DFT results

| formula | method | result |
|---|---|---|
| oxygen on Ru(0001) at +4% strain | PET-MAD (a learned potential) | adsorption energy of oxygen at a coverage of 1/4 ML -3.96 eV; differential E_ad of O (θ from 1/4 to 1/2 ML) -3.52 eV; incremental adsorption energy of O from 1/2 to 1 ML coverage -2.73 eV; vertical vibrational frequency of oxygen at a coverage of 1/4 monolayer 484 1/cm |
| formation of H₃Si–Al(CH₃)–SiH₃ from Al(CH₃) and H₃Si–SiH₃ by insertion | CCSD(T) (PySCF, jul-cc-pV(D+d)Z) | ΔE‡_ins 107.14 kJ/mol; energy of reaction -96.14 kJ/mol; singlet–triplet splitting of the attacking species 198.09 kJ/mol |
| (20-23) grain boundary in ruthenium with carbon occupying interstitial position 1 | LDA (SIESTA, on a learned potential's structure, single-ζ) | RA product 0.6245 fΩ m² |
| Si hopping along Si⁰-Si³⁺-O at a Si(110)/SiO2 interface, model C (entry 50: Si-Si 2.36 Å, Si-O-Si 141°) at -5.0% strain | PET-MAD (a learned potential) | ΔE_f referenced to the same atom in the Si crystal 3.91 eV; E_mig 1.12 eV |
| Si-site Sn at the junction of amorphous Ti₀.₅₀(Si,Ge)0.50 with Si₀.₅Ge₀.₅ (wide sample no. 1, plane 2, site no. 1, local environment: 3 Ge, 1 Si) | r2SCAN meta-GGA | V_doped − V_undoped 6.61 Å³; energy change remaining after removal of the dopant 0.0011 eV; magnitude of the irreversible volume change left after dopant removal 0.10 Å³ |
| substitutional Al on Si site 1 (1 Ti and 4 Si neighbors) in layer 2 of the a-Ti₀.₅₀Si₀.₅₀/Si interface (sample 7) | a tunnelling model on HSE06 + SOC | base-10 logarithm of the contact resistivity in Ω·cm² -8.89 |
| a-SiO₂ model G O hop at site 62 (path O-Si⁴⁺-O, Si-O-Si 130°/134°, applied strain +5.0%) | PET-MAD (a learned potential, repeats: 2x2x1) | net energy change on hopping -0.490 eV; E_mig 1.61 eV |
| SiO₂/Si(110) interface (structure E, strained by -5.0%) with As moving from O via Si⁴⁺ to O-site S (around site 25, Si-O-Si bridge angles 157° and 138°) | PET-MAD (a learned potential) | ΔE_f referenced to the same atom in the Si crystal 3.89 eV; net energy change on hopping -0.886 eV |